Simulation summary

bare TiN (100) substrate, surface Ti atom (bonded to 5 N, and to O and Al of the adsorbate; 0.1 Å below the adsorbate-free surface's top heavy atom) beside the adsorbed product of the step AlMe2(OiPr) → AlMe(OiPr)* + Me*, at a coverage of 0.86/nm² | PBEsol ΔSCF on r2SCAN+rVV10 geometries (remark: its lab check passed, but had no case like this; the program warned about the relaxation's electronic state; its calibration, in a metal, may not carry over; the product may have lower forms) | core-level Ti 2p3/2 binding energy (from the Fermi level, calibrated to one measured line) 454.52 eV
α-Al₂O₃, Ca substituting for Al adjacent to Zr substituting for Al (Ca_Al–Zr_Al), charge +2, spin 1, about C1 symmetry, nucleus: O with 3 Al at 1.86 to 1.93 Å, 1 Ca at 2.14 Å and 1 O at 2.14 Å, 2.14 Å from the atom with the most spin | DD-PBE0 on HSE06 geometries | isotropic ¹⁷O hyperfine coupling a -36.3 MHz | axial ¹⁷O hyperfine coupling b (A∥ = a + 2b) -34.5 MHz | quadrupole coupling eQVzz/h of ¹⁷O -6.43 MHz | net spin on the atom (in its Voronoi cell) 0.409 electrons
m-ZrO₂, N substituting for O adjacent to Si substituting for Zr (N_O–Si_Zr), q = +2, S = 1/2, 3-fold coordinated O site with a mean Zr–O distance of 2.09 Å, approximate C1 symmetry | r2SCAN on HSE06 geometries | net spin on all the N atoms 0.73 electrons | net spin on all the O atoms 0.27 electrons | net spin on all the Si atoms 0.00 electrons | net spin on all the Zr atoms 0.01 electrons
second transition state in the aqueous cleavage of the Si-O bond of Si(CH3)(OH)2-OSiH3 (a cluster model of a low-k organosilicate) by F⁻, no further explicit waters, etchant at 1 mol/L, associative path; at this point: Si-O breaks | ωB97M-V/SMD//B3LYP-D4 | Si-O Wiberg bond order (bond to the leaving group) 0.16 | intrinsic atomic orbital charge on the central Si 1.87 e | intrinsic atomic orbital charge on the leaving O -1.12 e
OsAl in Pm-3m, Y on Al's site | RPBE on r2SCAN geometries (remark: not checked against measurements) | solution energy (against bulk Y and bulk Al) 1.98 eV
a shorted capacitor of polar (Pca21) Hf0.5Zr0.5O2 (001) between Si-ended CoSi2(001) electrodes, 8 cation planes thick, ordered alloy, fluorite-type CoSi2 strained to fit the film, abrupt single-domain model, polarization counted from cubic fluorite, with 1/2 N added for each outermost cation at its top interface, polarized toward the top interface | TASK on r2SCAN+rVV10 geometries (remark: not checked against measurements; the electrode is strained by up to 5.1%) | shift of the top interface's electron barrier from the stoichiometric interface's -0.58 eV
the reaction Ni(CH2CHCH2)(Cp)* → Ni(Cp)* + CH2CHCH2* on Ni-terminated δ-Ni2Si(100) (axes b < a < c) precovered with 3.8 Cl per nm², 1.05 nm² cell | RPBE//rev-vdW-DF2 (remark: the barrier may be too high, as the path starts above the reactants' lowest state; the layer rearranges into a higher form than its reference, and a lower one may exist; the clean surface's value is doubtful) | energy of the transition state less that on the clean surface, both relative to the gas 1.70 eV
a-In–Ga–Zn–O with cation ratio In:Ga:Zn = 4:1:1, O atom (bonded to 1 In, 1 Ga and 1 Zn; 2.86 Å from the defect) at interstitial H (charge -1; as H on metal; nearest metals Ga at 1.6 Å, Zn at 1.8 Å, In at 2.5 Å, Zn at 2.7 Å and Ga at 3.1 Å) | DFT (r2SCAN) (remark: such values missed their lab check; a learned potential made the glass; usually not the lowest form at this charge; includes a lasting rearrangement of the glass) | quadrupole coupling C_Q of ¹⁷O 3.95 MHz | field-gradient asymmetry η 0.78
amorphous Ga-Zn oxide (Ga:Zn = 1:2), O atom (bonded to 2 Ga and 1 Zn; to 2 Ga and 2 Zn without the defect; 3.07 Å from the defect) at an O vacancy (charge 0; the missing O was bonded to 4 Zn; nearest metals Zn at 1.4 Å, Zn at 1.4 Å, Zn at 1.7 Å, Zn at 3.1 Å and Zn at 3.4 Å) | LAK on r2SCAN geometries (remark: such values missed their lab check; a learned potential made the glass) | quadrupole coupling C_Q of ¹⁷O 3.59 MHz
reactant adduct in the vapor-phase protolysis step MoOCl₄ + CH₃SH → MoO(CH₃S)Cl₃ + HCl, 2S+1 = 1 | ωB97X-D3(BJ) | entropy at 298 K and 1 bar relative to the separated reactants -153.7 J/(mol K) | total Hirshfeld charge on the first reactant's atoms -0.15 e
RhAl in #221, tensile axis ∥ [111], all other σ_ij = 0 | DFT (r2SCAN) (remark: this method missed its lab check; in r2SCAN an instability sets in before the peak) | ideal tensile strength (first peak of the true stress) 23.3 GPa | ratio of the ideal strength to the Young's modulus 0.075
bilayer of HfSSe (Se-Hf-S from the bottom) on GaSe midway between AbbA BaC and AbbA CbA stacking, stacking sequence read from the bottom up, capital letters denote anions, lattice-matched by strain | HSE06-D3(BJ) on r2SCAN+rVV10 geometries (remark: not checked against measurements; sensitive to the layer spacing, which this method didn't relax) | energy relative to AbbA BaC stacking 11.54 meV per unit cell
hydrogen-terminated germanium (110) with one Ge-H bond per top-layer atom, etch step (*Ge)(*GeH)2GeH + HF(g) + H2O(g) → (*GeH)2GeHF + *GeH + H2O(g) (HF breaking the Ge-Ge back bond, with H2O as the proton's relay), periodic slab with a lateral area of 1.36 nm² | r2SCAN+rVV10 | change in the cell's outward dipole (after the step, with any gaseous product gone, from the surface before the step) -0.10 e Å
an extra Au atom in organosilicate glass (SiCOH) with one methyl group to each Si, charge +2, Fermi level at mid-gap, mean over cells' lowest sites | PBEsol on r2SCAN geometries (remark: not checked against measurements; the glass is a bond-switching model) | solution energy (against bulk Au) 6.94 eV | solution energy (against a free Au atom) 3.20 eV
rutile (TiO₂), Au substituting for Ti (Au_Ti), magnetic moment 1 μB in charge state 0 and 0 μB in charge state -1, metastable configuration in charge states 0 and -1 | hybrid DFT (HSE06) (remark: one charge is never the lowest (negative U); depends on the cell's size; a lower state was found) | mass-weighted displacement ΔQ between the charge states (0/-1) 1.63 amu^½ Å | largest displacement of an atom between the charge states (0/-1) 0.14 Å
cubic Y₂O₃ in #206, Hf substituting for Y adjacent to a vacant O site (Hf_Y–Va_O), charge 0, spin 1/2, on the Y site with 6 O at a mean 2.28 Å, about C1 symmetry, nucleus: Y with 5 O at 2.24 to 2.35 Å, with the most spin | r2SCAN on HSE06 geometries | net spin on the atom (in its Voronoi cell) 0.213 electrons